Simulation summary

VPd₂ in Immm (partner: MgO(001), face: (1 1 0)) was studied in a learned potential, on a structure that it relaxed and DFT didn't, where its MLIP work of adhesion to MgO(001) (MLIP-relaxed structure, no DFT relaxation) equals 0.74 J/m^2, its ratio of work of adhesion to work of cohesion for the interface with MgO(001) (relaxed and evaluated with a machine-learning interatomic potential, without DFT relaxation) equals 0.16 and its interface energy with MgO(001) (MLIP, on an MLIP-relaxed structure without DFT relaxation) equals 2.77 J/m^2.